Simulation summary

| formula | system | theory | remark | shortest Zn–O bond length [Å] | Zn-O bond length (max) [Å] | r(Zn_surf–C_ads) [Å] |
|---|---|---|---|---|---|---|
| hydroxylated wurtzite ZnO(0001), with 5.6 bridging OH per nm² | surface Zn atom (bonded to 3 O, and to C of the adsorbate; 1.0 Å below the adsorbate-free surface's top heavy atom) beside reacted AlEt3 (split into C4H10Al (on O) and C2H5 (on Zn)), coverage 0.92 per nm² | r2SCAN+rVV10 | the slab has an unscreened polarization field; other products may be lower | 2.03 | 2.04 | 2.00 |